Calculated properties

| compound | space group | system | functional | average volume per atom [Å³/atom] |
|---|---|---|---|---|
| Ga6P5As | C222 | - | GGA-PBEsol | 20 |
| Ge3Si5 | Cmm2 | +0.8% uniaxial strain along [010] | GFN1-xTB (tight binding) | 23 |